DFT results

wurtzite ZnO in No. 186, Na-N pair (Na(Zn)–N(O)), +2 charge state, S = 1, near-C1 symmetry; DD-PBE0 on HSE06 geometries; sum of N atomic spin populations: 1.16 electrons; sum of Na atomic spin populations: 0.01 electrons; sum of O atomic spin populations: 0.71 electrons; sum of Zn atomic spin populations: 0.13 electrons